With DFT-r2SCAN, we obtain for TiMoB₄ in Immm an occupation n_3d per Ti atom of 2.9, a Ti 3d-band center vs. EF (occupied states) of -3.77 eV, an occupation n_4d per Mo atom of 5.1, a Mo 4d-band center vs. EF (occupied states) of -4.24 eV, an occupation n_2p per B atom of 2.5 and a B 2p-band center vs. EF (occupied states) of -6.16 eV.
With DFT-r2SCAN, we obtain for Pd₈Si₂Te in C2/m an occupation n_4d per Pd atom of 9.3, a Pd 4d-band center vs. EF (occupied states) of -3.17 eV, an occupation n_3p per Si atom of 2.7, a Si 3p-band center vs. EF (occupied states) of -4.67 eV, an occupation n_5s per Te atom of 1.7 and a Te 5s-band center vs. EF (occupied states) of -12.53 eV.
With DFT-r2SCAN, we obtain for ScRh₂Ge in P4/mmm an occupation n_3d per Sc atom of 1.8, a Sc 3d-band center vs. EF (occupied states) of -3.43 eV, an occupation n_4d per Rh atom of 8.4, a Rh 4d-band center vs. EF (occupied states) of -3.19 eV, an occupation n_4s per Ge atom of 1.4 and a Ge 4s-band center vs. EF (occupied states) of -9.77 eV.
With r2SCAN+U, we obtain for K₃ZnFe₂F₉ in C2 an occupation n_2p per F atom of 5.8 and a normalized first moment of the occupied F 2p projected density of states about the VBM of -5.08 eV.
With DFT-r2SCAN, we obtain for Sc4Ni3Ru in P4/mmm an occupation n_3d per Sc atom of 1.9, a Sc 3d-band center vs. EF (occupied states) of -2.17 eV, an occupation n_3d per Ni atom of 8.9, a Ni 3d-band center vs. EF (occupied states) of -2.06 eV, an occupation n_4d per Ru atom of 7.6 and a Ru 4d-band center vs. EF (occupied states) of -2.10 eV.
Calculations on La₄IrSn in C2/c with DFT-r2SCAN yield an occupation n_5d per La atom of 2.2, a La 5d-band center vs. EF (occupied states) of -1.79 eV, an occupation n_4f per La atom of 0.2, a La 4f-band center vs. EF (occupied states) of -1.70 eV, an occupation n_5d per Ir atom of 7.9 and an Ir 5d-band center vs. EF (occupied states) of -3.00 eV.
With DFT-r2SCAN, we obtain for Sr2In3Sn2 in C2/m an occupation n_5p per Sn atom of 3.2 and a Sn 5p-band center vs. EF (occupied states) of -2.20 eV.
Calculations on Ba₂Pd(PO₄)₂ in C2/m with DFT-r2SCAN yield an occupation n_2p per O atom of 5.1 and a normalized first moment of the occupied O 2p projected density of states about the VBM of -3.51 eV.
Calculations on RaSrO₂ in R3̄m with DFT-r2SCAN yield an occupation n_2p per O atom of 5.4 and a normalized first moment of the occupied O 2p projected density of states about the VBM of -0.74 eV.
Calculations on Ba₈Bi₅I in I4̄ with r2SCAN+rVV10 yield an occupation n_5p per Ba atom of 6.0, a normalized first moment of the occupied Ba 5p projected density of states about the VBM of -13.72 eV, an occupation n_6s per Bi atom of 1.8, a normalized first moment of the occupied Bi 6s projected density of states about the VBM of -9.44 eV, an occupation n_6p per Bi atom of 5.0 and a normalized first moment of the occupied Bi 6p projected density of states about the VBM of -0.96 eV.
With DFT-r2SCAN, we obtain for Pt3B in P6322 an occupation n_5d per Pt atom of 8.9, a Pt 5d-band center vs. EF (occupied states) of -3.47 eV, an occupation n_2p per B atom of 2.5 and a B 2p-band center vs. EF (occupied states) of -5.76 eV.
With DFT-r2SCAN, we obtain for ErAuPb in F4̄3m an occupation n_6p per Pb atom of 3.1 and a Pb 6p-band center vs. EF (occupied states) of -2.83 eV.
With DFT-r2SCAN, we obtain for Zr₆BSb₂ in P6̄2m an occupation n_5p per Sb atom of 3.6 and a Sb 5p-band center vs. EF (occupied states) of -3.73 eV.
Calculations on YRhAgAu in Pmmm with DFT-r2SCAN yield an occupation n_5d per Au atom of 9.6 and an Au 5d-band center vs. EF (occupied states) of -5.28 eV.
With r2SCAN+rVV10, we obtain for KSrSbS₄ in P2₁/m an occupation n_3p per K atom of 6.0, a normalized first moment of the occupied K 3p projected density of states about the VBM of -12.79 eV, an occupation n_5s per Sb atom of 1.3, a normalized first moment of the occupied Sb 5s projected density of states about the VBM of -10.50 eV, an occupation n_5p per Sb atom of 2.6 and an occupation n_3p per S atom of 4.9.
Calculations on Lu₃Ga₅O₁₂ garnet with DFT-r2SCAN yield an occupation n_5d per Lu atom of 1.1, a normalized first moment of the occupied Lu 5d projected density of states about the VBM of -2.62 eV, an occupation n_4f per Lu atom of 14, a normalized first moment of the occupied Lu 4f projected density of states about the VBM of -1.69 eV, an occupation n_4s per Ga atom of 0.5 and a normalized first moment of the occupied Ga 4s projected density of states about the VBM of -5.26 eV.
With r2SCAN+U+rVV10, we obtain for MnIBr₂ in Cm an occupation n_3d per Mn atom of 5.2, a Mn 3d-band center vs. EF (occupied states) of -3.92 eV, an occupation n_5p per I atom of 5.2, an I 5p-band center vs. EF (occupied states) of -2.00 eV, an occupation n_4p per Br atom of 5.5 and a Br 4p-band center vs. EF (occupied states) of -2.18 eV.
With r2SCAN+rVV10, we obtain for C₂₀H₁₈N₄O₄ in P1̄ an occupation n_2p per C atom of 2.7, a normalized first moment of the occupied C 2p projected density of states about the VBM of -5.31 eV, an occupation n_1s per H atom of 0.7, a normalized first moment of the occupied H 1s projected density of states about the VBM of -5.70 eV, an occupation n_2p per O atom of 4.3 and a normalized first moment of the occupied O 2p projected density of states about the VBM of -4.36 eV.
Calculations on LaY15O24 in C2 with DFT-r2SCAN yield an occupation n_2p per O atom of 4.9 and a normalized first moment of the occupied O 2p projected density of states about the VBM of -1.35 eV.
With DFT-r2SCAN, we obtain for La₂Pt₃SnGe₄ in P4̄m2 an occupation n_5s per Sn atom of 1.3, a Sn 5s-band center vs. EF (occupied states) of -7.94 eV, an occupation n_5p per Sn atom of 2.4, a Sn 5p-band center vs. EF (occupied states) of -4.46 eV, an occupation n_4s per Ge atom of 1.4 and a Ge 4s-band center vs. EF (occupied states) of -9.11 eV.
With r2SCAN+rVV10, we obtain for Sr₁₁Bi₁₀ in I4/mmm an occupation n_6s per Bi atom of 1.8, a Bi 6s-band center vs. EF (occupied states) of -10.28 eV, an occupation n_6p per Bi atom of 4.4 and a Bi 6p-band center vs. EF (occupied states) of -1.74 eV.
With r2SCAN+rVV10, we obtain for Na₄La₃YTe₈ in R3̄m an occupation n_5p per Te atom of 4.8 and a normalized first moment of the occupied Te 5p projected density of states about the VBM of -1.42 eV.
Calculations on C₁₉H₁₅O₂P in P1̄ with r2SCAN+rVV10 yield an occupation n_2p per C atom of 2.8, a normalized first moment of the occupied C 2p projected density of states about the VBM of -4.94 eV, an occupation n_1s per H atom of 0.7, a normalized first moment of the occupied H 1s projected density of states about the VBM of -6.13 eV, an occupation n_3p per P atom of 2.8 and a normalized first moment of the occupied P 3p projected density of states about the VBM of -2.75 eV.
Calculations on Hf₄IrPd₃ in Pm with DFT-r2SCAN yield an occupation n_5d per Hf atom of 2.9, a Hf 5d-band center vs. EF (occupied states) of -2.68 eV, an occupation n_5d per Ir atom of 7.9, an Ir 5d-band center vs. EF (occupied states) of -3.34 eV, an occupation n_4d per Pd atom of 9.1 and a Pd 4d-band center vs. EF (occupied states) of -4.10 eV.